DFT results

We ran PBE0 on Li2BeOF2 (space group R3m) and found that its calculated minimum direct band gap is 10.40 eV, its density is 2.82 g/cm3 and its energy above the convex hull of competing phases is 70 meV per atom.